DFT results

At the PBE+D3(BJ) level, W2S3Se [P-6m2] (P-6m2 order with 15% unlike pairs) shows a ΔE relative to the P-3m1 ordered structure (20% unlike pairs) of 1.060 meV per atom.
At the HSE06 hybrid DFT level, ordered WS0.5Se1.5 [P-3m1] (P-3m1 configuration, 5% heteroatomic pairs) (remark: doubtful: it includes the strain energy of another functional's geometry) shows a ΔE relative to the P-3m1 ordered structure (20% unlike pairs) of -0.112 meV per atom.